Ga1 N1 (P6$_{3}$mc, No. 186), recoiling Ga atom, wurtzite, coordinated by 4 N, 192-atom supercell at 0 K, recoil direction about 3° from [000$\bar{1}$] and 69° from the direction to a bonded neighbor, impact parameter 0.2 Å with the N atom 3.2 Å ahead | r²SCAN molecular dynamics | maximum displacement of the primary knock-on atom after a recoil of 35.7 eV 2.51 angstrom | maximum displacement of the primary knock-on atom after a recoil of 42.8 eV 2.65 angstrom | maximum displacement of the primary knock-on atom after a recoil of 46.9 eV 2.73 angstrom | maximum displacement of the primary knock-on atom after a recoil of 51.4 eV 2.92 angstrom
elementary step cyclo[C(CH(CH$_{2}$)(CH$_{3}$))CHCHC(CH$_{3}$)CHCH]* + O* -> cyclo[C(C(CH$_{2}$)(CH$_{3}$))CHCHC(CH$_{3}$)CHCH]* + OH* on the Ru(10$\bar{1}$5) surface | harmonic transition-state theory on r²SCAN+rVV10//rev-vdW-DF2 (remark: the same calculation in rev-vdW-DF2 missed its lab check on barriers; a lower path, on which other bonds change too, may exist) | lg(k$_{f}$/s⁻¹) at 200 °C, site-normalised, unit coverages -3.4 | lg(k$_{f}$/s⁻¹) at 300 °C, site-normalised, unit coverages -0.6 | lg(k$_{f}$/s⁻¹) at 400 °C, site-normalised, unit coverages 1.4 | log10(k$_{rev}$/s⁻¹) at 300 °C, per site at unit coverages -3.7
the aqueous conversion of [Ta(C9H6NO)(OH)4] (distorted octahedral, singlet, ligand bound by 1 phenolic O and 1 ring N) to [TaO(C9H6NO)(OH)2] (square pyramidal, singlet, ligand bound by 1 phenolic O and 1 ring N), balanced by liquid water; ligand, in any protonation state: 8-hydroxyquinolinate | LC-ωPBE-D3(BJ)/SMD//B3LYP-D4 with no outer waters (remark: not checked against measurements) | ΔG° at 25 °C 20.9 kJ/mol
α-Al$_{2}$O$_{3}$, Mo substituting for Al (MoAl), overall spin moment 2 μB when the defect charge is -1, 1 μB when it is -2 | DD-r²SCAN (remark: such values missed their lab check) | E$_{rel}$ (q = -1, from the q = -2 geometry) 1.27 eV | Huang–Rhys factor in charge state -1, starting from the geometry of charge state -2 19 | effective phonon energy at charge -1, -1/-2 configuration coordinate 57 meV | E$_{rel}$ (q = -2, from the q = -1 geometry) 1.18 eV | Huang–Rhys factor in charge state -2, starting from the geometry of charge state -1 18 | effective phonon energy at charge -2, -1/-2 configuration coordinate 55 meV
Al(CH$_{3}$)$_{3}$* → Al(CH$_{3}$)$_{2}$* + CH$_{3}$* on the (111) face of Al$_{3}$Sc, Al/Sc-terminated, with 3.0 Cp nm⁻² preadsorbed, periodic surface cell of 2.03 square nanometres | r²SCAN+rVV10//rev-vdW-DF2 (remark: this method puts whole depositions too far uphill; the surface itself rearranges; may include a further rebuilding of the surface) | reaction energy E$_{rxn}$, non-interacting separate adsorbates -0.48 eV
the gas-phase oxygen transfer Pt(PF3)3 + N2O → PtO(PF3)3 + N2 | transition-state theory with Eckart tunneling on r²SCAN-D4//ωB97X-D3(BJ) (remark: the same calculation in ωB97M-V missed its lab check on rates; needs a change of spin, so may be far slower; a path in another spin may be far faster; strong spin-orbit coupling is left out; a far lower saddle may exist) | log10 of the high-pressure rate constant k$_{∞}$ (cm³ molecule⁻¹ s⁻¹) on the triplet potential energy surface at T = 100 °C -45.4 | log10 of the high-pressure rate constant k$_{∞}$ (cm³ molecule⁻¹ s⁻¹) on the triplet potential energy surface at T = 200 °C -38.5 | log10 of the high-pressure rate constant k$_{∞}$ (cm³ molecule⁻¹ s⁻¹) on the triplet potential energy surface at T = 300 °C -34.0 | log10 of the high-pressure rate constant k$_{∞}$ (cm³ molecule⁻¹ s⁻¹) on the triplet potential energy surface at T = 400 °C -30.8
P21/c Hf$_{0.5}$Zr$_{0.5}$O$_{2}$ co-doped with 12.5% Ta on the cation sublattice and 6.25% N on the anion sublattice, unstressed, disorder represented by a single Hf$_{14}$Zr$_{14}$Ta$_{4}$O$_{60}$N$_{4}$ quasirandom cell | r²SCAN+rVV10 (remark: not checked against measurements) | calculated VBM–CBM gap (counting any defect levels) 3.59 eV
interstitial H near the interface of nitrided SiO2 on 4H-SiC(11-20), 1.4 Å into the amorphous SiO2 from interface 1, bonded to 1 N at charge +1, bonded to 1 Si at charge -1 | HSE06 (remark: one site in one model; shallow levels aren't counted; its depth differs with its charge) | most stable defect charge state at the valence-band edge of 4H-SiC 1 e | stable charge q for a Fermi energy at the 4H-SiC conduction-band edge -1 e